DFT results

Within r2SCAN+rVV10, a-Hf$_{0.73}$Si$_{0.27}$O$_{2}$ (remark: a learned potential made the glass; this method failed its lab check; its conductivities tend to be low) is found to have a Allen-Feldman thermal conductivity at 300 K of 0.692 W/(m K) and a thermal diffusivity at 300 K of 0.295 mm²/s.
Within r2SCAN+rVV10, amorphous Ge12Si8Te80 (remark: a learned potential made the glass; this method failed its lab check; its conductivities tend to be low) is found to have a Allen-Feldman thermal conductivity at 300 K of 0.122 W/(m K) and a thermal diffusivity at 300 K of 0.108 mm²/s.
Within r2SCAN+rVV10, a-Hf$_{0.57}$Nb$_{0.23}$Ti$_{0.2}$O$_{2.12}$ (remark: a learned potential made the glass; this method failed its lab check; its conductivities tend to be low) is found to have a Allen-Feldman thermal conductivity at 300 K of 0.838 W/(m K) and a thermal diffusivity at 300 K of 0.337 mm²/s.
Within r2SCAN+rVV10, a-Si$_{0.23}$Se$_{0.77}$ (remark: a learned potential made the glass; this method failed its lab check; its conductivities tend to be low) is found to have a Allen-Feldman thermal conductivity at 300 K of 0.139 W/(m K) and a thermal diffusivity at 300 K of 0.116 mm²/s.